DFT results

[AM05] Pt4SO3 (space group I-42m) (remark: doubtful: it includes the strain energy of another functional's geometry): energy of mixing from PtS and PtO in the P42/mmc structure = 8.135 meV/atom